Simulation summary

Within r²SCAN with independent particles and G0W0's gap, tetragonal Ta₂O₃Cl₃ (P4/mmm) (gap: G0W0, wavelength: 444, thickness: 500) is found to have an optical absorption coefficient α at 444 nm of 3.05 per μm, a photovoltaic efficiency limit for an absorber thickness of 500 nm of 3.3 % and an IPA optical dielectric constant of 3.00.